First-principles data

A Ni_S⁰ center (4-fold site) in AuNi4S8 (F-43m, No. 216) (supercell size: 26 atoms) was studied in DFT (r2SCAN), where its mean outward shift of the defect site's first shell of neighbours equals 0.090 Å and its largest shift of a host atom equals 0.146 Å.
A V_O⁰ center (site 6 of 7) in H2Ti6O13 (C2/m, No. 12) (supercell size: 42 atoms) was studied in hybrid DFT (HSE06), where its mean outward shift of the defect site's first shell of neighbours equals 0.011 Å and its largest shift of a host atom equals 0.122 Å.